Simulation summary

[rev-vdW-DF2] reaction Zr(CH3NCH2)(N(CH3)2)2(Cp)* → Zr(N(CH3)2)2(Cp)* + CH3NCH2* on Si-terminated ZrSi2(021) (axes c < a < b): d(Zr–N) at the transition state for the bond being cleaved = 3.00 Å, magnitude of the imaginary frequency at the transition state in the rigid-slab approximation = 139 cm⁻¹, net Bader charge of the adsorbate at the transition state = -1.23 e, zero-point energy contribution to the forward activation barrier = -0.04 eV